At the transition-state theory on optB88-vdW//r2SCAN+rVV10 (no better than guessing on published processes) level, the initial uptake of dimethylbis(methylcyclopentadienyl)hafnium with no inhibitor on amorphous MoO3 with 4.1 OH per nm² (a model of molybdenum's native oxide) versus amorphous SiO2 with 4.1 OH per nm² (precursor at 10 Pa) (remark: r2SCAN+rVV10 missed its lab check on sticking probabilities; first steps on ideal surfaces, not a film's selectivity; one patch of a glass that a learned potential made; the slab has a lower form; this approach missed its lab check on selectivity; uptake on oxidised Mo is rough) shows a log10 of the uptake rate on oxidised Mo over that on SiO2 (150 °C) of 0.0, a log10 of the uptake rate on oxidised Mo over that on SiO2 (250 °C) of -0.1 and a log10 of the uptake rate on oxidised Mo over that on SiO2 (350 °C) of -0.1.